## InLiNa2BrCl5 (space group P1)
DFT (PBEsol) results
mean high-frequency relative permittivity: 2.807
direction-averaged n(0): 1.675

## Cd2K2STe2 (space group C2/m)
r2SCAN meta-GGA results
mean high-frequency relative permittivity: 5.194
direction-averaged n(0): 2.279

## YBO2S (space group Cmc2_1)
r2SCAN+D3(BJ) results
mean high-frequency relative permittivity: 3.610
direction-averaged n(0): 1.900

## AuRbS2 (space group P4/mbm)
r2SCAN meta-GGA results
mean high-frequency relative permittivity: 5.678
direction-averaged n(0): 2.383

## ZnLiRbTe2 (space group P3m1)
DFT (PBEsol) results
remark: doubtful
mean high-frequency relative permittivity: 6.309
direction-averaged n(0): 2.512

## PbCs2Cl3I (space group I4mm)
DFT-LDA results
remark: doubtful
mean high-frequency relative permittivity: 3.485
direction-averaged n(0): 1.867

## ordered Cu2ZnSiSe2.5S1.5 (space group P1)
r2SCAN+D3(BJ) results
remark: doubtful
mean high-frequency relative permittivity: 7.435
direction-averaged n(0): 2.727

## KAgF2 (space group P63/mmc), +1.5% biaxial strain in the (11-20) plane
DFT (PBEsol) results
mean high-frequency relative permittivity: 2.785
direction-averaged n(0): 1.669

## Zn2Sb2O7 (space group C2/m)
DFT (PBEsol) results
mean high-frequency relative permittivity: 4.045
direction-averaged n(0): 2.011

## ordered Si1.5Ge1.5N4 (space group R-3m)
DFT (PBEsol) results
mean high-frequency relative permittivity: 6.037
direction-averaged n(0): 2.457
birefringence n_∥ − n_⊥ relative to the optic axis: 0.047

## Fr2Tl2IBr3 (space group Pm)
DFT (PBEsol) results
mean high-frequency relative permittivity: 3.791
direction-averaged n(0): 1.947

## Mg2Zn2STe3 (space group Pmm2)
DFT (PBEsol) results
remark: doubtful
mean high-frequency relative permittivity: 6.865
direction-averaged n(0): 2.620

## silicon dioxide (space group P6_322)
DFT (PBEsol) results
remark: doubtful: the cells may differ in a second way, such as a distortion that only some of them made, so their differences needn't come from the stated change
mean high-frequency relative permittivity: 2.177
experimental value: SiO2 (phase not stated): electronic permittivity = 2.37

## barium orthostannate (space group P2_1/m)
DFT (PBEsol) results
mean high-frequency relative permittivity: 3.667
direction-averaged n(0): 1.915

## ZnCd2CaTe4 (space group R3m)
SG4 results
remark: doubtful
mean high-frequency relative permittivity: 7.798
direction-averaged n(0): 2.792

## Ca3PF3 (space group P2_1/m)
r2SCAN meta-GGA results
remark: doubtful
mean high-frequency relative permittivity: 3.687
direction-averaged n(0): 1.920

## ordered TiRhSb0.5As0.5 (space group P-4m2)
DFT (PBEsol) results
remark: doubtful
mean high-frequency relative permittivity: 18.98
direction-averaged n(0): 4.356

## BaSiClF5 (space group I4mm)
DFT (PBEsol) results
mean high-frequency relative permittivity: 2.029
direction-averaged n(0): 1.425
birefringence n_∥ − n_⊥ relative to the optic axis: 0.076

## Al2GaLuO6 (space group R3m)
r2SCAN+D3(BJ)-ATM results
mean high-frequency relative permittivity: 3.610
direction-averaged n(0): 1.900
birefringence n_∥ − n_⊥ relative to the optic axis: -0.049

## Na3TaSe3S (space group Cm)
r2SCAN meta-GGA results
mean high-frequency relative permittivity: 3.529
direction-averaged n(0): 1.879

## GaAgGeSe4 (space group I-4), uniaxial strain ∥ [100]: -1.2%
DFT (PBEsol) results
remark: doubtful
mean high-frequency relative permittivity: 9.811
direction-averaged n(0): 3.132

## GaNaGeSeS3 (space group P1)
DFT (PBEsol) results
mean high-frequency relative permittivity: 5.283
direction-averaged n(0): 2.298

## PdKRbCl4 (space group Pmmm)
DFT (PBEsol) results
mean high-frequency relative permittivity: 2.777
direction-averaged n(0): 1.667

## ordered SrSe0.8Te0.2 (space group I4/m)
r2SCAN+D4 results
mean high-frequency relative permittivity: 4.833
direction-averaged n(0): 2.198
birefringence n_∥ − n_⊥ relative to the optic axis: 0.000

## ordered Ga0.8Al0.2As (space group I-4)
DFT (PBEsol) results
remark: doubtful
mean high-frequency relative permittivity: 12.85
direction-averaged n(0): 3.584

## MgCdZnS3 (space group Imm2)
DFT (PBEsol) results
mean high-frequency relative permittivity: 5.420
direction-averaged n(0): 2.328

## CsRbCaCl4 (space group I4mm), +2.4% biaxial strain in the (001) plane, other dimensions held
DFT (PBEsol) results
mean high-frequency relative permittivity: 2.528
direction-averaged n(0): 1.590
birefringence n_∥ − n_⊥ relative to the optic axis: 0.005

## CdBeSeTe (space group Cc)
r2SCAN meta-GGA results
mean high-frequency relative permittivity: 6.851
direction-averaged n(0): 2.617

## PbKCsF6 (space group P3m1), (0001) in-plane biaxial strain of -2%
r2SCAN meta-GGA results
mean high-frequency relative permittivity: 2.297
direction-averaged n(0): 1.516
birefringence n_∥ − n_⊥ relative to the optic axis: -0.019

## In4S4TeSe (space group Imm2)
DFT (PBEsol) results
mean high-frequency relative permittivity: 5.632
direction-averaged n(0): 2.373

## BiOsNb (space group F-43m)
DFT (PBEsol) results
remark: doubtful
mean high-frequency relative permittivity: 25.35
directionally averaged lattice thermal conductivity κ_L at 300 K: 13.27 W m⁻¹ K⁻¹
isotopically pure lattice thermal conductivity κ_pure at 300 K, averaged over x, y and z: 13.32 W m⁻¹ K⁻¹
direction-averaged n(0): 5.035

## AlB2N2P (space group I-4m2)
DFT (PBEsol) results
remark: doubtful
mean high-frequency relative permittivity: 7.509
direction-averaged n(0): 2.740